LaTi₂Ge₄ (lanthanum titanium germanide) (I4/mmm)
functional: GGA-PBEsol
resistivity at 300 K: 47.4 μΩ cm